{"formula": "Zn3In2Se6", "sg": "P3m1", "case": "neutral Se vacancy (next to 4 Zn), 33-atom cell", "xc": "r2SCAN+D3(BJ)", "average displacement of first-nearest-neighbor atoms away from the defect site [Å]": 0.752, "largest displacement of a host atom [Å]": 0.865}
{"formula": "TlMnSbI₆", "sg": "#149", "case": "neutral interstitial Li, 27-site supercell, all Δμ = 0 relative to the elemental phases", "xc": "GGA-PBEsol", "E_f [eV]": -0.80}
{"formula": "Ni₂Cu₄SnSb₇", "sg": "#6", "xc": "r2SCAN meta-GGA", "theoretical band gap Eg [eV]": 0.00}
{"formula": "Zr₅Ru₄Cu (101)", "sg": "#123", "case": "12.6 Å thick", "xc": "HSE06 hybrid DFT", "remark": "doubtful: it includes the strain energy of another functional's geometry", "surface energy σ [J m⁻²]": 2.60}
{"formula": "ordered GaP₀.₅Sb₀.₅", "sg": "#1", "case": "neutral Ga-on-Sb antisite (site 1 of 2), 32-site supercell, all Δμ = 0 relative to the elemental phases", "xc": "r2SCAN meta-GGA", "E_f [eV]": 1.36}
{"formula": "Rb2ZrCl2I4", "sg": "C2/m", "case": "(001) surface, 12.8 Å film", "xc": "sX-LDA", "theoretical minimum direct band gap [eV]": 2.627}
{"formula": "Ga₃PAsSb", "sg": "#1", "xc": "HSE06 hybrid DFT", "theoretical largest energy gap near the Fermi level [eV]": 0.413, "theoretical HOMO-LUMO energy gap ΔEHL [eV]": 0.413}
{"formula": "SrMoNiP2", "sg": "I-4m2", "case": "(100) surface, 7.8 Å film", "xc": "HSE06 hybrid DFT", "theoretical band gap Eg [eV]": 0.00}
{"formula": "β-NaFeO2-type MgSiN₂", "case": "Mo incorporated on the Si sublattice, 1 out of 8", "xc": "TASK", "net spin magnetic moment per cell [μB]": 1.999, "max. atomic spin moment ms [μB]": 1.666}
{"formula": "Sr₂CrN₃ (001)", "sg": "#2", "case": "6.0 Å thick", "xc": "TASK", "theoretical minimum direct band gap [eV]": 1.829}
{"formula": "H₆AlO₄Br", "sg": "#15", "case": "Cl incorporated on the Br sublattice, 1 out of 4", "xc": "HSE06 hybrid DFT", "theoretical largest energy gap near the Fermi level [eV]": 6.235, "theoretical HOMO-LUMO energy gap ΔEHL [eV]": 6.235}
{"formula": "Mg₄In₃Ga₂", "sg": "#12", "case": "neutral In-on-Mg antisite (next to 1 Ga, 7 In and 4 Mg), 36 atoms/cell", "xc": "HSEsol", "DOS near EF (about ±0.4 eV) [states/eV per atom]": 0.332}